First-principles data

compound, symmetry, case, theory, remark, result
ZrCu₄Ag, "F-43m, no. 216", relaxed using the r2SCAN functional, PBEsol + Boltzmann transport with a constant mean free path, the same calculation in r2SCAN missed its lab check; the mean Hall coefficient's sign depends on the scattering that is assumed, ordinary weak-field Hall coefficient at 295 K (negative if electron-like) 0.995 ×10⁻¹⁰ m³/C
Sc₃OsC₄, "C2/m, no. 12", "structure optimized with r2SCAN, axes chosen so that a > c > b", r2SCAN+SOC + Boltzmann transport with a constant relaxation time, the same calculation in r2SCAN missed its lab check on Hall coefficients for a constant mean free path; may not be converged; so anisotropic that a polycrystal's value can lie far from the mean, ordinary weak-field Hall coefficient at 295 K (negative if electron-like) (averaged over directions) 6.73 ×10⁻¹⁰ m³/C
La₂PI₂, "P-3m1, no. 164", relaxed using the r2SCAN functional, PBEsol + Boltzmann transport with a constant mean free path, "the same calculation in r2SCAN missed its lab check; without dispersion, so weakly bound layers or chains may lie too far apart; so anisotropic that a polycrystal's value can lie far from the mean; numerically unsure, as it hardly conducts in one direction", ordinary weak-field Hall coefficient at 295 K (negative if electron-like) (field along a) -4.89 ×10⁻¹⁰ m³/C; ordinary weak-field Hall coefficient at 295 K (negative if electron-like) (field along c) -10.1 ×10⁻¹⁰ m³/C; ordinary weak-field Hall coefficient at 295 K (negative if electron-like) (averaged over directions) -6.63 ×10⁻¹⁰ m³/C
ZrAu₄, "Pnma, no. 62", "DFT-r2SCAN optimised structure, b0 < a0 < c0", LAK + Boltzmann transport with a constant mean free path, the same calculation in r2SCAN missed its lab check, ordinary weak-field Hall coefficient at 295 K (negative if electron-like) (field along a) -4.65 ×10⁻¹⁰ m³/C; ordinary weak-field Hall coefficient at 295 K (negative if electron-like) (field along b) 0.627 ×10⁻¹⁰ m³/C; ordinary weak-field Hall coefficient at 295 K (negative if electron-like) (field along c) -0.999 ×10⁻¹⁰ m³/C; ordinary weak-field Hall coefficient at 295 K (negative if electron-like) (averaged over directions) -1.67 ×10⁻¹⁰ m³/C
I (iodine), "Immm, no. 71", "r2SCAN-relaxed structure, a < b < c", r2SCAN+SOC + Boltzmann transport with a constant mean free path, "the same calculation in r2SCAN missed its lab check; without dispersion, so weakly bound layers or chains may lie too far apart; the lattice has imaginary phonons at 295 K in one or more functionals; a component's sign depends on the scattering that is assumed; so anisotropic that a polycrystal's value can lie far from the mean; numerically unsure, as it hardly conducts in one direction", ordinary weak-field Hall coefficient at 295 K (negative if electron-like) (field along a) 10.4 ×10⁻¹⁰ m³/C; ordinary weak-field Hall coefficient at 295 K (negative if electron-like) (field along b) 0.126 ×10⁻¹⁰ m³/C; ordinary weak-field Hall coefficient at 295 K (negative if electron-like) (field along c) 2.43 ×10⁻¹⁰ m³/C; ordinary weak-field Hall coefficient at 295 K (negative if electron-like) (averaged over directions) 4.32 ×10⁻¹⁰ m³/C
hexagonal vanadium disilicide, -, relaxed using the r2SCAN functional, r2SCAN + Boltzmann transport with a constant relaxation time, this method missed its lab check on Hall coefficients for a constant mean free path, ordinary weak-field Hall coefficient at 295 K (negative if electron-like) (field along a) -3.40 ×10⁻¹⁰ m³/C; ordinary weak-field Hall coefficient at 295 K (negative if electron-like) (field along c) 1.53 ×10⁻¹⁰ m³/C; ordinary weak-field Hall coefficient at 295 K (negative if electron-like) (averaged over directions) -1.75 ×10⁻¹⁰ m³/C
Nb₇B₆C₃, "Cmmm, no. 65", "structure optimized with r2SCAN, axes chosen so that b > c > a", r2SCAN+SOC + Boltzmann transport with a constant mean free path, the same calculation in r2SCAN missed its lab check; so anisotropic that a polycrystal's value can lie far from the mean, ordinary weak-field Hall coefficient at 295 K (negative if electron-like) (field along a) -5.15 ×10⁻¹⁰ m³/C; ordinary weak-field Hall coefficient at 295 K (negative if electron-like) (field along b) -8.17 ×10⁻¹⁰ m³/C; ordinary weak-field Hall coefficient at 295 K (negative if electron-like) (field along c) -2.72 ×10⁻¹⁰ m³/C; ordinary weak-field Hall coefficient at 295 K (negative if electron-like) (averaged over directions) -5.35 ×10⁻¹⁰ m³/C
CsRu₂As₂, "I4/mmm, no. 139", relaxed using the r2SCAN functional, r2SCAN + Boltzmann transport with a constant relaxation time, this method missed its lab check on Hall coefficients for a constant mean free path; so anisotropic that a polycrystal's value can lie far from the mean, ordinary weak-field Hall coefficient at 295 K (negative if electron-like) (field along a) 1.17 ×10⁻¹⁰ m³/C; ordinary weak-field Hall coefficient at 295 K (negative if electron-like) (field along c) 3.06 ×10⁻¹⁰ m³/C; ordinary weak-field Hall coefficient at 295 K (negative if electron-like) (averaged over directions) 1.80 ×10⁻¹⁰ m³/C